Simulation summary

monoclinic Zr₄Ti₂In₃N₃ (C2/c, no. 15) | r2SCAN | Zr 4d partial density of states at the Fermi level per eV per Zr atom: 0.61 | Ti 3d partial density of states at the Fermi level per eV per Ti atom: 0.98 | In 5s partial density of states at the Fermi level per eV per In atom: 0.012 | In 5p partial density of states at the Fermi level per eV per In atom: 0.16 | N 2p partial density of states at the Fermi level per eV per N atom: 0.047